When HfO2 + 6.25 at.% Sc (cation basis), orthorhombic Pbca, antipolar, with 1.56% of O sites empty to balance the dopant charge (on a (001) polar-phase template at -1% epitaxial strain, in its own energetically favored orientation, one Hf30Sc2O63 quasirandom configuration) is calculated with r2SCAN+rVV10, the cell volume normalised by the number of cation sites is 32.65 Å^3 and the mean biaxial stress (tension positive) is -3.3 GPa.

When the polar Pca2₁ phase of Hf0.5Zr0.5O2 with 3.12 cat.% Sr and 3.12 cat.% W (0 GPa, Hf15Zr15SrWO64 quasirandom supercell, single configuration) is calculated with r2SCAN+rVV10, the cell volume normalised by the number of cation sites is 33.79 Å^3 and the avg. polar displacement of anions vs. ideal fluorite lattice sites is 0.282 Å.

When o-ZrO2 (Pca2₁, polar) with 1.56% of O sites vacant and uncompensated ((001) film at +2% biaxial strain, Zr32O63 cell, lowest unconstrained path found for polarization reversal in 32 formula units) is calculated with r2SCAN+rVV10, the VTS per cation is 35.06 Å^3 and the calculated E_gap (at the transition state) is 1.61 eV.

We ran r2SCAN+rVV10 on the polar Pca2₁ phase of Hf0.5Zr0.5O2 with 9.38 cat.% Sc and 9.38 cat.% V (zero external stress, single Hf13Zr13Sc3V3O64 SQS cell, lowest-lying free (unconstrained) switching path found, 32-f.u. cell) and found that its VTS per cation is 33.43 Å^3 and its calculated E_gap (at the transition state) is 2.58 eV.

We ran r2SCAN+rVV10 on polar Pca2₁ ZrO2 containing Ho on 6.25% of cation sites together with compensating O-site vacancies on 1.56% of O sites (0 GPa, Zr30Ho2O63 quasirandom supercell, single configuration) and found that its cell volume normalised by the number of cation sites is 34.25 Å^3 and its avg. polar displacement of anions vs. ideal fluorite lattice sites is 0.270 Å.

When polar Pca2₁ Hf0.5Zr0.5O2 containing Ca on 6.25% of cation sites together with compensating O-site vacancies on 3.12% of O sites ((111)-oriented film at +2% epitaxial strain, biaxial, one Hf15Zr15Ca2O62 special quasirandom structure, uniform switching through the Pbcm phase, oxygen ions passing through the cation planes) is calculated with r2SCAN+rVV10, the VTS per cation is 34.07 Å^3 and the calculated E_gap (at the transition state) is 3.84 eV.

When polar Pca2₁ HfO2 containing Ca on 6.25% of cation sites together with compensating O-site vacancies on 3.12% of O sites (film orientation (001), -2% biaxial strain, single quasi-random Hf30Ca2O62 supercell, lowest unconstrained path located for switching 32 formula units) is calculated with r2SCAN+rVV10, the VTS per cation is 32.68 Å^3 and the calculated E_gap (at the transition state) is 4.06 eV.

When cation–anion codoped Pca2₁ HfO2 (Sc on 6.25% of cation sites, H on 3.12% of anion sites) (zero stress, single Hf30Sc2O62H2 SQS, homogeneous polarization switching via Pbcm, O ions crossing the cation planes) is calculated with r2SCAN+rVV10, the VTS per cation is 32.31 Å^3 and the calculated E_gap (at the transition state) is 4.84 eV.

We ran r2SCAN+rVV10 on Ca/Si co-doped zinc-blende Al0.67Sc0.33N (2.08% Ca and 2.08% Si, as fractions of cation sites) (0 GPa, Al30Sc16SiCaN48 quasirandom supercell, single configuration) and found that its cell volume normalised by the number of cation sites is 23.45 Å^3.

We ran r2SCAN+rVV10 on wz-AlN alloyed with P at an anion fraction of 2.08% (mechanically free, Al48PN47 cell, homogeneous polarity inversion along the layered hexagonal pathway) and found that its VTS per cation is 19.85 Å^3, its axial ratio c/a at the transition state is 1.287 and its calculated E_gap (at the transition state) is 3.67 eV.

When polar orthorhombic (Pca21) Hf0.25Zr0.75O2 with Ti on 6.25% of the cation sites (stress-free, one quasi-random Zr23Hf7Ti2O64 cell) is calculated with r2SCAN+rVV10, the cell volume normalised by the number of cation sites is 33.43 Å^3 and the avg. polar displacement of anions vs. ideal fluorite lattice sites is 0.280 Å.

When polar Pca2₁ ZrO2 containing Lu on 6.25% of cation sites together with compensating O-site vacancies on 1.56% of O sites (film orientation (111), 0% biaxial strain, single quasi-random Zr30Lu2O63 supercell, lowest unconstrained path located for switching 32 formula units) is calculated with r2SCAN+rVV10, the VTS per cation is 34.08 Å^3 and the calculated E_gap (at the transition state) is 4.20 eV.

When La/W-codoped Hf0.5Zr0.5O2 in the antipolar Pbca phase, 12.5 cation% La and 6.25 cation% W (0 GPa, Hf13Zr13La4W2O64 quasirandom supercell, single configuration) is calculated with r2SCAN+rVV10, the cell volume normalised by the number of cation sites is 34.72 Å^3.

When the polar Pca2₁ phase of ZrO2 with 6.25 cat.% Sr and 12.5 cat.% Nb (0 GPa, Zr26Nb4Sr2O64 quasirandom supercell, single configuration) is calculated with r2SCAN+rVV10, the cell volume normalised by the number of cation sites is 34.31 Å^3 and the avg. polar displacement of anions vs. ideal fluorite lattice sites is 0.255 Å.

When layered hexagonal (held flat) ZnO with La on 4.17% of the cation sites and compensating vacancies on 2.08% of the cation sites (stress-free, one quasi-random Zn45La2O48 cell) is calculated with r2SCAN+rVV10, the cell volume normalised by the number of cation sites is 22.83 Å^3 and the c/a axial ratio is 1.303.

We ran r2SCAN+rVV10 on ZrO2 + 6.25 at.% Ba (cation basis), orthorhombic Pbca, antipolar, with 3.12% of O sites empty to balance the dopant charge (on a (111) polar-phase template at +2% epitaxial strain, in its own energetically favored orientation, one Zr30Ba2O62 quasirandom configuration) and found that its cell volume normalised by the number of cation sites is 35.22 Å^3 and its mean biaxial stress (tension positive) is 6.2 GPa.

We ran r2SCAN+rVV10 on non-polar orthorhombic (Pbcn) HfO2 with Y on 6.25% of the cation sites and compensating vacancies on 1.56% of the O sites, with the dopants filling adjacent cation planes in turn, normal to the polar phase's c axis (stress-free, Hf30Y2O63 cell) and found that its cell volume normalised by the number of cation sites is 36.38 Å^3.

We ran r2SCAN+rVV10 on polar orthorhombic HfO2 (Pca2₁) with N on 3.12% of anion sites, charge-compensated by vacancies on 1.56% of O sites (Hf32O61N2 supercell of a (001) film at 0% biaxial strain, uniform switching path through the tetragonal structure) and found that its VTS per cation is 33.18 Å^3 and its calculated E_gap (at the transition state) is 4.09 eV.

We ran r2SCAN+rVV10 on wurtzite-structure GaN containing 33.3 at.% calcium and 16.7 at.% niobium relative to total cations (zero external stress, single Ga24Ca16Nb8N48 SQS cell, lowest-lying free (unconstrained) switching path found, 48-f.u. cell) and found that its VTS per cation is 28.20 Å^3, its axial ratio c/a at the transition state is 1.551 and its calculated E_gap (at the transition state) is 1.35 eV.

When polar Pca2₁ ZrO2 containing La on 6.25% of cation sites together with compensating O-site vacancies on 1.56% of O sites (on a (001) polar-phase template at -3% epitaxial strain, in its own energetically favored orientation, one Zr30La2O63 quasirandom configuration) is calculated with r2SCAN+rVV10, the cell volume normalised by the number of cation sites is 33.99 Å^3 and the mean biaxial stress (tension positive) is -4.9 GPa.

When polar orthorhombic (Pca21) ZrO2 with Al on 6.25% of the cation sites and H on 3.12% of the anion sites (stress-free, one quasi-random Zr30Al2O62H2 cell, lowest unconstrained path found for polarization reversal in 32 formula units) is calculated with r2SCAN+rVV10, the VTS per cation is 33.73 Å^3 and the calculated E_gap (at the transition state) is 4.23 eV.

We ran r2SCAN+rVV10 on polar Pca2₁ HfO2 containing Er on 6.25% of cation sites together with compensating O-site vacancies on 1.56% of O sites ((001)-oriented film at 0% epitaxial strain, biaxial, one Hf30Er2O63 special quasirandom structure, uniform switching through the Pbcm phase, oxygen ions passing through the cation planes) (remark: 4f levels left out) and found that its VTS per cation is 32.75 Å^3 and its calculated E_gap (at the transition state) is 3.78 eV.

When wurtzite-structure AlN containing 16.7 at.% calcium and 16.7 at.% silicon relative to total cations (film orientation (0001), +3% biaxial strain, single quasi-random Al32Ca8Si8N48 supercell, lowest unconstrained path located for switching 48 formula units) is calculated with r2SCAN+rVV10, the VTS per cation is 23.13 Å^3, the axial ratio c/a at the transition state is 1.520 and the calculated E_gap (at the transition state) is 2.73 eV.

We ran r2SCAN+rVV10 on layered hexagonal (held flat) AlN with Y on 33.3% of the cation sites (clamped to the wurtzite phase's (0001) plane at +1% biaxial strain, one quasi-random Al32Y16N48 cell) and found that its cell volume normalised by the number of cation sites is 23.81 Å^3, its c/a axial ratio is 1.425 and its mean biaxial stress (tension positive) is -14.0 GPa.

When rock-salt GaN doped with 4.17 at.% Cr (cation basis) (0 GPa, Ga46Cr2N48 quasirandom supercell, single configuration) is calculated with r2SCAN+rVV10, the cell volume normalised by the number of cation sites is 18.63 Å^3 and the total spin magnetic moment per cell, from a ferromagnetic starting configuration is 6 μ_B.

We ran r2SCAN+rVV10 on polar orthorhombic (Pca21) ZrO2 with Zn on 3.12% of the cation sites and compensating vacancies on 1.56% of the O sites ((001) film at +2% biaxial strain, one quasi-random Zr31ZnO63 cell, lowest unconstrained path found for polarization reversal in 32 formula units) and found that its VTS per cation is 35.00 Å^3 and its calculated E_gap (at the transition state) is 4.07 eV.

We ran r2SCAN+rVV10 on Al,Y-codoped polar orthorhombic (Pca2_1) HfO2 with Al on 3.12% and Y on 3.12% of the cation sites and compensating vacancies on 1.56% of the O sites (0 GPa, Hf30AlYO63 quasirandom supercell, single configuration) and found that its cell volume normalised by the number of cation sites is 33.31 Å^3 and its avg. polar displacement of anions vs. ideal fluorite lattice sites is 0.256 Å.

When wurtzite ZnO doped with 25% Cd on the cation sites ((0001)-oriented film at -3% epitaxial strain, biaxial, one Zn36Cd12O48 special quasirandom structure, uniform switching through the hexagonal layered (h-BN-type) phase) is calculated with r2SCAN+rVV10, the VTS per cation is 25.11 Å^3, the axial ratio c/a at the transition state is 1.737 and the calculated E_gap (at the transition state) is 0.80 eV.

We ran r2SCAN+rVV10 on polar orthorhombic (Pca21) Hf0.5Zr0.5O2 with Sr on 3.12% of the cation sites and compensating vacancies on 1.56% of the O sites ((111) film at +2% biaxial strain, one quasi-random Zr16Hf15SrO63 cell, uniform polarization reversal with oxygen crossing the cation planes, through Pbcm) and found that its VTS per cation is 33.98 Å^3 and its calculated E_gap (at the transition state) is 3.91 eV.

We ran r2SCAN+rVV10 on cation–anion codoped Pca2₁ ZrO2 (Al on 3.12% of cation sites, H on 1.56% of anion sites) (0 GPa, Zr31AlO63H quasirandom supercell, single configuration) and found that its cell volume normalised by the number of cation sites is 33.66 Å^3 and its avg. polar displacement of anions vs. ideal fluorite lattice sites is 0.275 Å.

We ran r2SCAN+rVV10 on wurtzite-structure GaN containing 16.7 at.% beryllium and 16.7 at.% germanium relative to total cations (zero external stress, single Ga32Be8Ge8N48 SQS cell, lowest-lying free (unconstrained) switching path found, 48-f.u. cell) and found that its VTS per cation is 21.82 Å^3, its axial ratio c/a at the transition state is 1.654 and its calculated E_gap (at the transition state) is 2.24 eV.

When wurtzite-structure GaN containing 12.5 at.% calcium and 12.5 at.% germanium relative to total cations (zero external stress, single Ga36Ca6Ge6N48 SQS cell, lowest-lying free (unconstrained) switching path found, 48-f.u. cell) is calculated with r2SCAN+rVV10, the VTS per cation is 24.34 Å^3, the axial ratio c/a at the transition state is 1.628 and the calculated E_gap (at the transition state) is 1.47 eV.